Calculated properties

α-In2Se3-type monolayer of AlInSe3 (Se-Al-Se-In-Se from the bottom), the polar form is the one with its fourfold metal below, uniform polarization reversal at fixed lattice, starting with the fourfold metal below and sixfold above, s is the path length over all atoms by r2SCAN+rVV10 (remark: not checked against measurements) → ΔV at s = 0.35 Å (vacuum above minus vacuum below) -1.54 V, ΔV at s = 0.71 Å (vacuum above minus vacuum below) -1.45 V, ΔV at s = 1.07 Å (vacuum above minus vacuum below) -1.31 V, ΔV at s = 1.43 Å (vacuum above minus vacuum below) -1.12 V, ΔV at s = 1.8 Å (vacuum above minus vacuum below) -0.87 V, ΔV at s = 2.16 Å (vacuum above minus vacuum below) -0.52 V